{"formula": "Rb8Ag2PbBi5", "sg": "P1, no. 1", "xc": "r2SCAN+rVV10", "total magnetic moment per atom [μB/atom]": 0.05}
{"formula": "SnSbTe2", "sg": "R-3m, no. 166", "xc": "DFT (r2SCAN)", "total magnetic moment per atom [μB/atom]": 0.00}
{"formula": "BaCaCl8", "sg": "P2/m, no. 10", "xc": "r2SCAN+rVV10", "total magnetic moment per atom [μB/atom]": 0.00}
{"formula": "SrCuO2", "sg": "Cmcm", "xc": "DFT (PBE)", "total magnetic moment per atom [μB/atom]": 0.00}